Formula & Case & Method & Remark & Result \\
\hline
the reaction Ir(CH2CHCHCH2)(Cp)* + O* → Ir(CH2CHCHCH2)* + cyclo[CH(O)CHCHCHCH]* on Ir(111) precovered with 7.4 O per nm² & 1.61 nm² cell & harmonic transition-state theory on RPBE//rev-vdW-DF2 & the barrier may be too high, as the path starts above the reactants' lowest state; the path may rise further; only an estimate, as no saddle converged; may be too fast, as any rise to the separated fragments isn't counted & log₁₀(k$_{1}$/s⁻¹), forward step, per site with θ = 1 for each adsorbed reactant, T = 200 °C -14.5; log₁₀(k$_{1}$/s⁻¹), forward step, per site with θ = 1 for each adsorbed reactant, T = 300 °C -9.8; log₁₀(k$_{1}$/s⁻¹), forward step, per site with θ = 1 for each adsorbed reactant, T = 400 °C -6.5 \\
reaction MoCp(CO)2(NO)* → Mo(cyclo[CCHCHCHCH])(CO)2(NO)* + H* on Mo(321) precovered with 10.8 H per nm² & supercell area of 1.67 nm² & harmonic transition-state theory on optB88-vdW//rev-vdW-DF2 & the same calculation in rev-vdW-DF2 missed its lab check on clean surfaces' barriers; an adsorbed state may be short-lived; may be too fast, as any rise to the separated fragments isn't counted & log10 of the forward rate constant in s⁻¹ at 200 °C -4.5; log10 of the forward rate constant in s⁻¹ at 300 °C -1.6; log10 of the forward rate constant in s⁻¹ at 400 °C 0.5 \\
bond-breaking step (CH$_{3}$)$_{3}$CNH$_{2}$* → CH$_{3}$C(CH$_{2}$)(CH$_{3}$)NH$_{2}$* + hydrogen adatom on ruthenium (0001) with a preadsorbed C$_{2}$H$_{5}$ density of 4.9 nm⁻² & supercell area of 1.02 nm² & harmonic transition-state theory on rev-vdW-DF2 & this method missed its lab check on clean surfaces' barriers; the layer rearranges into a higher form than its reference, and a lower one may exist; the layer has a lower arrangement that the search missed; the search may have missed a lower arrangement of the layer; may be too fast, as any rise to the separated fragments isn't counted & log10 of the forward rate constant in s⁻¹ at 200 °C 6.4; log10 of the forward rate constant in s⁻¹ at 300 °C 7.4; log10 of the forward rate constant in s⁻¹ at 400 °C 8.2 \\
the reaction SiCl4* → SiCl3* + Cl* on Rh(100) & - & harmonic transition-state theory on RPBE//rev-vdW-DF2 & the saddle is mainly another motion than the bond's breaking; further bonds break past the saddle; the reactant is unbound in this method, so this means little & log10 of the forward rate constant in s⁻¹ at 200 °C 8.9; log10 of the forward rate constant in s⁻¹ at 300 °C 9.5; log10 of the forward rate constant in s⁻¹ at 400 °C 9.9 \\